First-principles data

binary-encounter-Bethe (BEB) theory on G0W0 levels//ωB97X-D3(BJ) gives gaseous Zn(SiH3)2 (name: bis(silyl)zinc) (remark: not checked against measurements) an electron-impact ionization rate coefficient (Maxwellian electrons, kT = 2 eV) of 5.3e-16 m³/s, an electron-impact ionization rate coefficient (Maxwellian electrons, kT = 3 eV) of 3.9e-15 m³/s, an electron-impact ionization rate coefficient (Maxwellian electrons, kT = 5 eV) of 2.3e-14 m³/s and an electron-impact ionization rate coefficient (Maxwellian electrons, kT = 10 eV) of 1.1e-13 m³/s.
binary-encounter-Bethe (BEB) theory on Hartree-Fock orbitals with an ωB97M-V threshold predicts that gaseous YCl2(OtBu) (name: (tert-butoxo)dichloroyttrium) (remark: not checked against measurements) has an electron-impact ionization rate coefficient (Maxwellian electrons, kT = 2 eV) of 3.4e-16 m³/s, an electron-impact ionization rate coefficient (Maxwellian electrons, kT = 3 eV) of 3.4e-15 m³/s, an electron-impact ionization rate coefficient (Maxwellian electrons, kT = 5 eV) of 2.5e-14 m³/s and an electron-impact ionization rate coefficient (Maxwellian electrons, kT = 10 eV) of 1.4e-13 m³/s.
binary-encounter-Bethe (BEB) theory on G0W0 levels//ωB97X-D3(BJ) gives gaseous TaF4(NHtBu) (name: (tert-butylamido)tetrafluorotantalum) (remark: not checked against measurements) an electron-impact ionization rate coefficient (Maxwellian electrons, kT = 2 eV) of 1.9e-16 m³/s, an electron-impact ionization rate coefficient (Maxwellian electrons, kT = 3 eV) of 2.1e-15 m³/s, an electron-impact ionization rate coefficient (Maxwellian electrons, kT = 5 eV) of 1.8e-14 m³/s and an electron-impact ionization rate coefficient (Maxwellian electrons, kT = 10 eV) of 1.2e-13 m³/s.
binary-encounter-Bethe (BEB) theory on G0W0 levels//ωB97X-D3(BJ) gives gaseous FeMe (name: methyliron) (remark: not checked against measurements) an electron-impact ionization rate coefficient (Maxwellian electrons, kT = 2 eV) of 6.7e-16 m³/s, an electron-impact ionization rate coefficient (Maxwellian electrons, kT = 3 eV) of 3.5e-15 m³/s, an electron-impact ionization rate coefficient (Maxwellian electrons, kT = 5 eV) of 1.6e-14 m³/s and an electron-impact ionization rate coefficient (Maxwellian electrons, kT = 10 eV) of 6.6e-14 m³/s.
binary-encounter-Bethe (BEB) theory on G0W0 levels//ωB97X-D3(BJ) predicts that gaseous NiCp (name: (cyclopentadienyl)nickel) (remark: not checked against measurements) has an electron-impact ionization rate coefficient (Maxwellian electrons, kT = 2 eV) of 9.8e-16 m³/s, an electron-impact ionization rate coefficient (Maxwellian electrons, kT = 3 eV) of 5.4e-15 m³/s, an electron-impact ionization rate coefficient (Maxwellian electrons, kT = 5 eV) of 2.7e-14 m³/s and an electron-impact ionization rate coefficient (Maxwellian electrons, kT = 10 eV) of 1.2e-13 m³/s.
binary-encounter-Bethe (BEB) theory on G0W0 levels//ωB97X-D3(BJ) predicts that gaseous Cr(CO)4(PF3) (name: tetracarbonyl(trifluorophosphine)chromium) (remark: not checked against measurements) has an electron-impact ionization rate coefficient (Maxwellian electrons, kT = 2 eV) of 5.7e-16 m³/s, an electron-impact ionization rate coefficient (Maxwellian electrons, kT = 3 eV) of 3.6e-15 m³/s, an electron-impact ionization rate coefficient (Maxwellian electrons, kT = 5 eV) of 2.2e-14 m³/s and an electron-impact ionization rate coefficient (Maxwellian electrons, kT = 10 eV) of 1.2e-13 m³/s.
binary-encounter-Bethe (BEB) theory on G0W0 levels//ωB97X-D3(BJ) predicts that gaseous WO (name: tungsten monoxide) (remark: not checked against measurements; a ground state's spin is unsure) has an electron-impact ionization rate coefficient (Maxwellian electrons, kT = 2 eV) of 8e-16 m³/s, an electron-impact ionization rate coefficient (Maxwellian electrons, kT = 3 eV) of 4.3e-15 m³/s, an electron-impact ionization rate coefficient (Maxwellian electrons, kT = 5 eV) of 1.9e-14 m³/s and an electron-impact ionization rate coefficient (Maxwellian electrons, kT = 10 eV) of 7.3e-14 m³/s.
binary-encounter-Bethe (BEB) theory on G0W0 levels//ωB97X-D3(BJ) gives gaseous YCl2(NMe2) (name: dichloro(dimethylamido)yttrium) (remark: not checked against measurements) an electron-impact ionization rate coefficient (Maxwellian electrons, kT = 2 eV) of 5.8e-16 m³/s, an electron-impact ionization rate coefficient (Maxwellian electrons, kT = 3 eV) of 4.7e-15 m³/s, an electron-impact ionization rate coefficient (Maxwellian electrons, kT = 5 eV) of 3e-14 m³/s and an electron-impact ionization rate coefficient (Maxwellian electrons, kT = 10 eV) of 1.5e-13 m³/s.
binary-encounter-Bethe (BEB) theory on G0W0 levels//ωB97X-D3(BJ) gives gaseous InCl3(PMe3) (name: trichloro(trimethylphosphine)indium) (remark: not checked against measurements) an electron-impact ionization rate coefficient (Maxwellian electrons, kT = 2 eV) of 6.3e-16 m³/s, an electron-impact ionization rate coefficient (Maxwellian electrons, kT = 3 eV) of 5.5e-15 m³/s, an electron-impact ionization rate coefficient (Maxwellian electrons, kT = 5 eV) of 3.7e-14 m³/s and an electron-impact ionization rate coefficient (Maxwellian electrons, kT = 10 eV) of 1.9e-13 m³/s.
binary-encounter-Bethe (BEB) theory on G0W0 levels//ωB97X-D3(BJ) predicts that gaseous SnF4(SMe2) (name: (dimethyl sulfide)tetrafluorotin) (remark: not checked against measurements) has an electron-impact ionization rate coefficient (Maxwellian electrons, kT = 2 eV) of 1.1e-16 m³/s, an electron-impact ionization rate coefficient (Maxwellian electrons, kT = 3 eV) of 1.4e-15 m³/s, an electron-impact ionization rate coefficient (Maxwellian electrons, kT = 5 eV) of 1.3e-14 m³/s and an electron-impact ionization rate coefficient (Maxwellian electrons, kT = 10 eV) of 8.8e-14 m³/s.
binary-encounter-Bethe (BEB) theory on G0W0 levels//ωB97X-D3(BJ) predicts that gaseous Mo(NtBu)2Cl2 (name: bis(tert-butylimido)dichloromolybdenum) (remark: not checked against measurements) has an electron-impact ionization rate coefficient (Maxwellian electrons, kT = 2 eV) of 8.4e-16 m³/s, an electron-impact ionization rate coefficient (Maxwellian electrons, kT = 3 eV) of 7.3e-15 m³/s, an electron-impact ionization rate coefficient (Maxwellian electrons, kT = 5 eV) of 5e-14 m³/s and an electron-impact ionization rate coefficient (Maxwellian electrons, kT = 10 eV) of 2.7e-13 m³/s.
binary-encounter-Bethe (BEB) theory on G0W0 levels//ωB97X-D3(BJ) predicts that gaseous GeFI2 (name: fluorodiiodogermyl radical) (remark: not checked against measurements) has an electron-impact ionization rate coefficient (Maxwellian electrons, kT = 2 eV) of 6.7e-16 m³/s, an electron-impact ionization rate coefficient (Maxwellian electrons, kT = 3 eV) of 5e-15 m³/s, an electron-impact ionization rate coefficient (Maxwellian electrons, kT = 5 eV) of 2.8e-14 m³/s and an electron-impact ionization rate coefficient (Maxwellian electrons, kT = 10 eV) of 1.3e-13 m³/s.
binary-encounter-Bethe (BEB) theory on G0W0 levels//ωB97X-D3(BJ) gives gaseous SnMe3(OSiMe3) (name: trimethyl(trimethylsiloxo)tin) (remark: not checked against measurements) an electron-impact ionization rate coefficient (Maxwellian electrons, kT = 2 eV) of 6.1e-16 m³/s, an electron-impact ionization rate coefficient (Maxwellian electrons, kT = 3 eV) of 5.4e-15 m³/s, an electron-impact ionization rate coefficient (Maxwellian electrons, kT = 5 eV) of 3.7e-14 m³/s and an electron-impact ionization rate coefficient (Maxwellian electrons, kT = 10 eV) of 2e-13 m³/s.
binary-encounter-Bethe (BEB) theory on G0W0 levels//ωB97X-D3(BJ) gives gaseous ZnH (name: zinc monohydride) (remark: not checked against measurements) an electron-impact ionization rate coefficient (Maxwellian electrons, kT = 2 eV) of 4e-16 m³/s, an electron-impact ionization rate coefficient (Maxwellian electrons, kT = 3 eV) of 2.1e-15 m³/s, an electron-impact ionization rate coefficient (Maxwellian electrons, kT = 5 eV) of 9.6e-15 m³/s and an electron-impact ionization rate coefficient (Maxwellian electrons, kT = 10 eV) of 3.7e-14 m³/s.
binary-encounter-Bethe (BEB) theory on G0W0 levels//ωB97X-D3(BJ) gives gaseous CH2Br2 (name: dibromomethane) (remark: not checked against measurements) an electron-impact ionization rate coefficient (Maxwellian electrons, kT = 2 eV) of 3.4e-16 m³/s, an electron-impact ionization rate coefficient (Maxwellian electrons, kT = 3 eV) of 2.8e-15 m³/s, an electron-impact ionization rate coefficient (Maxwellian electrons, kT = 5 eV) of 1.8e-14 m³/s and an electron-impact ionization rate coefficient (Maxwellian electrons, kT = 10 eV) of 8.8e-14 m³/s.
binary-encounter-Bethe (BEB) theory on G0W0 levels//ωB97X-D3(BJ) gives gaseous GeClI (name: chloroiodogermylene) (remark: not checked against measurements) an electron-impact ionization rate coefficient (Maxwellian electrons, kT = 2 eV) of 6.1e-16 m³/s, an electron-impact ionization rate coefficient (Maxwellian electrons, kT = 3 eV) of 4.5e-15 m³/s, an electron-impact ionization rate coefficient (Maxwellian electrons, kT = 5 eV) of 2.6e-14 m³/s and an electron-impact ionization rate coefficient (Maxwellian electrons, kT = 10 eV) of 1.1e-13 m³/s.